Simulation summary

r²SCAN+SOC run on tetragonal W₂Mo₂Si₇Ge [I4mm, No. 107] finished: electronic density of states near the Fermi level (within about 0.4 eV) = 0.108 states/eV per atom
DFT-HSE06 run on orthorhombic K₃Na₆As₂P [Immm, No. 71], (010)-plane biaxial strain: +3%, cell clamped out of plane finished: calculated direct band gap = 1.030 eV, strain-induced change in total energy = 7.110 meV per atom, mean in-plane normal stress in the tension-positive convention = 1.446 GPa
DFT-r2SCAN run on orthorhombic Nb₃TiC₂N₂ [Pmm2, No. 25], keeping the Nb₃VC₂N₂ lattice finished: electronic density of states near the Fermi level (within about 0.2 eV) = 0.345 states/eV per atom
PET-OMat-S (machine-learned potential) run on cubic BaSrZnAg [F4̄3m, No. 216] finished: polycrystalline P-wave velocity = 2.884 km/s, polycrystalline transverse sound velocity = 1.660 km/s, ΘD (elastic) = 171.9 K
MACE-MPA-0 (machine-learned potential) run on tetragonal AuPdCuSn [I4̄m2, No. 119] finished: K0 = 111 GPa
DFT-PBEsol run on tetragonal Y₂ScInN₄ [P4/mmm, No. 123] finished: K0 = 177 GPa
r²SCAN+D3(BJ) run on monoclinic AlInSi₂S₆ [Cm, No. 8] finished: CBM effective mass = 0.43 m0
MS-PBEl run on trigonal MgHgSe₂ [P3m1, No. 156], keeping the MgHgS₂ lattice finished: calculated band gap Eg = 0.52 eV
rev-vdW-DF2 run on NaAlP2Se3S3 [P1] finished: calculated direct band gap = 2.394 eV
DFT-HSE06 run on rhombohedral SrNiAuCd [R3m, No. 160] finished: electronic density of states near the Fermi level (within about 0.2 eV) = 0.399 states/eV per atom, average electron speed at the Fermi level = 7.147 10⁵ m/s
r²SCAN+D4 run on InGaSSe [R3m], -1% biaxial strain in the (0001) plane finished: cell volume per atom = 25.0 Å^3/atom
DFT-r2SCAN run on monoclinic Mg₂Cd₄TeSSe₄ [C2/m, No. 12] finished: cell volume per atom = 22.7 Å^3/atom
PET-OMat-S (machine-learned potential) run on AuRhSe2 [R-3m] finished: isotropic shear modulus μ (Hill approximation) = 15.99 GPa, Hill Young's modulus EH = 45.00 GPa, elastic constant C11 = 97.56 GPa, elastic constant C12 = 49.20 GPa, elastic constant C13 = 69.56 GPa, elastic constant C33 = 227.1 GPa
DFT-PBEsol run on tetragonal MgLa₂SiO₆ [I4/m, No. 87], +1.2% (001) biaxial strain finished: cell volume per atom = 11.1 Å^3/atom
DFT-PBEsol run on cubic HfFe₂Sn [Fm3̄m, No. 225] finished: cell volume per atom = 14.4 Å^3/atom
DFT-PBEsol run on cubic Mg₃HgS₄ [P4̄3m, No. 215], +2% (110) biaxial strain finished: static dielectric constant κ = 9.1
DFT-PBEsol run on rhombohedral Ni₃PtAu₄ [R3̄m, No. 166] finished: cell volume per atom = 14.5 Å^3/atom
DFT (LDA) run on rhombohedral In₄NPAs₂ [R3m, No. 160], uniaxial [11̄00] strain of +1% finished: cell volume per atom = 23.7 Å^3/atom
r²SCAN+D3(BJ) run on orthorhombic dichlorodifluoromethane [Fdd2, No. 43], 6 GPa finished: calculated direct band gap = 5.885 eV
GW (G₀W₀@LDA) run on tetragonal KRbCa₂AsSb [P4mm, No. 99] finished: calculated band gap Eg = 2.03 eV
PET-OMat-S+D3(BJ) (machine-learned potential) run on In2Al4Se5S [Cm] finished: K0 = 24 GPa
DFT-r2SCAN run on hexagonal IrCu₃ [P6̄m2, No. 187] finished: heat of formation = 0.08 eV atom⁻¹
AFQMC run on trigonal InAlPSb [P3m1, No. 156] finished: cohesive energy (E_coh) = 3.467 eV atom⁻¹
DFT-r2SCAN run on zinc-blende beryllium sulfide, uniaxial [110] strain of +1% finished: density = 2.344 g/cm3, average nearest-neighbor distance ⟨dNN⟩ = 2.110 Å, shortest Be–X distance (X in the first shell) = 2.110 Å, largest Be–ligand distance in the first coordination shell = 2.119 Å, average Poisson strain = -0.201 %; vs experimental value: unstrained BeS (cubic, F-43m): density 2.36 g/cm³ (298 K)